DFT results

PBEsol on rescaled r2SCAN geometries (VASP) run on C [Fd-3m], interstitial Na at the intrinsic stacking fault on (111), charge +1, relative to its lowest site in the bulk (remark: not checked against measurements) finished: site energy ΔE for 6-fold C coordination, 1.0 Å from the central plane of the planar defect = -3.046 eV
HSE06 run on sapphire (Al₂O₃), carbon replacing aluminum complexed with lanthanum replacing aluminum, in its lowest form at each charge (remark: not checked against measurements) finished: (+2/+1) level relative to the valence band maximum = 1.13 eV, pressure dependence of the (+2/+1) level above EV, d(ET − EV)/dP = 4 meV/GPa, pressure derivative of the (+2/+1) level depth below the conduction-band minimum = 47 meV/GPa
PBEsol run on Rh_5/m-ZrO₂(1̄11) (clean surface), unreacted with the surface (remark: the same calculation in r2SCAN+rVV10 missed its lab check) finished: flat-lying to heaped or upright conversion energy = -1.56 eV
LAK on r2SCAN geometries run on amorphous In-Ga-Zn-O (In:Ga:Zn = 3:2:1), O atom (bonded to 2 In and 1 Ga; 2.59 Å from the defect) at an O vacancy holding one H (charge +1; as H on metal; the missing O was bonded to 1 In, 2 Ga and 1 Zn; nearest metals Ga at 1.9 Å, In at 2.4 Å, Zn at 2.5 Å, Ga at 2.6 Å and Ga at 3.5 Å) (remark: such values missed their lab check; a learned potential made the glass; the sign means little, as η is near 1) finished: oxygen-17 quadrupolar coupling C_Q = 5.06 MHz
r2SCAN run on Pb2ZrTiO6 [R3m], Li on Pb's site, on the 3a site with 9 O neighbours at a mean 2.77 Å (remark: this charge state isn't settled) finished: d_min(Li–O), q = +1 = 1.97 Å, magnitude of the Li displacement from its lattice site for defect charge +1 = 0.54 Å
r2SCAN run on Li at an Zr site in a-ZrB₂, mean over sites (remark: not checked against measurements; a learned potential made the glass; sites were chosen for an easy hop of the host's atom) finished: defect-pair binding energy with a neighbouring V_Zr (positive: attractive, negative: repulsive) = 0.08 eV, migration energy for exchange with a neighbouring Zr vacancy = 0.25 eV, activation energy of the vacancy hop relative to that of Zr itself (difference in barriers minus vacancy binding) = -1.12 eV
HISS run on an O vacancy near the interface of SiO2 on GaN(1-100), 3.9 Å into the amorphous SiO2 from interface 1, at a site bonded to 2 Si (remark: one site in one model; shallow levels aren't counted) finished: most stable defect charge state with the Fermi energy at the valence-band maximum of GaN = 2 e, stable charge q at the GaN conduction-band edge Fermi level position = 0.00 e
PBEsol run on interstitial N at the Σ5 (310)[001] symmetric tilt grain boundary in bcc Mo, one N atom per 0.31 nm² of boundary, pulled along its normal at 0 K with the lateral lattice held, 52-site bicrystal 5.2 Å across at its narrowest with boundaries 13 Å apart (remark: not checked against measurements; the boundary with N gave way in part first, so it may depend much on the loading steps; too small to tell from the scatter between runs) finished: change in ideal tensile strength relative to the clean grain boundary = -6.2 %
rev-vdW-DF2 run on atomic F adsorbed on Al/Ir-terminated IrAl(110) precovered with 15.6 Al per nm², 1.02 nm² cell (remark: the surface itself rearranges) finished: smallest bond length between F of the adsorbate and Al of the surface = 1.68 Å
LC-ωPBE-D3(BJ)/SMD//B3LYP-D4 with no outer waters run on aqueous equilibrium [Hg(SO4)(H2O)5] + SO4²⁻ ⇌ [Hg(SO4)2(H2O)4]²⁻ + H2O, ligand, in any protonation state: sulfate (remark: the same calculation in ωB97M-V/SMD missed its lab check; the method's mean absolute error on like measurements is 10.4 log units) finished: lg K for complex formation at 25 °C = 7.2
PBEsol at r2SCAN's lattice run on α-quartz SiO₂, aluminum replacing silicon complexed with tin replacing silicon, charge 0, C1 symmetry finished: average Al–O bond length over 3 bonds to the defect Al = 1.733 Å
harmonic transition-state theory on optB88-vdW//rev-vdW-DF2 run on CoO(Me-amd)* → CoO* + Me-amd* over Co(0001), Me-amd: N,N'-dimethylacetamidinate (remark: the same calculation in rev-vdW-DF2 missed its lab check on barriers; the saddle has no imaginary mode on a rigid slab) finished: log10 of the forward rate constant in s⁻¹ at 200 °C = 4.0, log10 of the forward rate constant in s⁻¹ at 300 °C = 5.4, log10 of the forward rate constant in s⁻¹ at 400 °C = 6.4, log10(k_rev/s⁻¹) at 300 °C, per site at unit coverages = 8.9
r2SCAN ΔSCF run on amorphous In-Ga-Zn-O (In:Ga:Zn = 3:1:1), Ga atom (neighbours O at 1.80, 1.80, 1.84 and 1.88 Å; nearest metal Ga at 2.92 Å; 2.58 Å from the defect) at interstitial H (charge +1; as a hydroxyl; nearest metals In at 2.5 Å, Ga at 2.6 Å, Zn at 2.6 Å, In at 2.6 Å and In at 2.7 Å) (remark: not checked against measurements; a learned potential made the glass; without the cell's charged background, about 0.2 eV higher per unit of positive charge) finished: Ga 2p core-level shift (CLS) from the mean Ga binding energy in the pristine film = 0.00 eV
HSE06 ΔSCF run on epitaxial Al₀.₂₅Ga₀.₇₅N on GaN(0001) with no misfit strain relaxation, Ga atom (bonded to 3 N at 1.93 to 1.94 Å; 2.0 Å from the defect's centre; 1.6 Å into the Al0.25Ga0.75N from the interface at the Ga face (0001) of GaN) at an N vacancy (charge +1; 1.0 Å into the Al0.25Ga0.75N from the interface at the Ga face (0001) of GaN) in a stack (remark: atoms' shifts narrowly missed their lab check; one small model of the interface; the alloy is an ordered stand-in; includes this model's interface dipole) finished: ΔEB(Ga 2p) with respect to the mean EB inside the GaN without the defect = 0.75 eV
r2SCAN ΔSCF on r2SCAN+rVV10 geometries run on aminated monoclinic HfO2(001), with 3.8 bridging NH2 and 3.8 bridging OH per nm², C atom (in C8H25N4Sn; bonded to 3 H and N; 1.7 Å above the adsorbate-free surface's top heavy atom; one of 6 alike) of reacted Sn(NMe2)4 (turned into C8H25N4Sn (with H from the slab, on Hf and N)), coverage 0.95 per nm² (remark: not checked against measurements; the surface is metastable, as it has a lower form; other products may be lower) finished: C 1s core-electron binding energy shift (ΔCEBE) relative to C attached to 3 H and one N in gaseous Sn(N(CH3)2)4 = -1.34 eV, initial-state C 1s CLS (ref.: C bonded to 3 H and N in gas-phase Sn(NMe2)4) = -0.06 eV, ΔEFS, final-state part of the C 1s CLS referenced to C bound to 3 H and N in gaseous Sn(N(CH3)2)4 = -1.28 eV
r2SCAN run on amorphous In-Ga mixed oxide with a molar In-to-Ga ratio of 1:2, In atom (bonded to 5 O; to 6 O without the defect; 3.47 Å from the defect) at interstitial H (charge -1; as a hydroxyl; nearest metals Ga at 2.3 Å, Ga at 2.5 Å, Ga at 2.5 Å, Ga at 2.6 Å and In at 3.0 Å) (remark: not checked against measurements; a learned potential made the glass; metals trap two of the electrons, and in HSE06 such forms are almost never as stable as charge +1; includes a lasting rearrangement of the glass; without the cell's charged background, about 0.2 eV higher per unit of positive charge; with the core hole its sign may differ) finished: initial-state In 1s core-level binding energy shift relative to the In average in the defect-free film = -0.01 eV, In 1s BE shift (initial state only, same atom, defective minus pristine) = 0.14 eV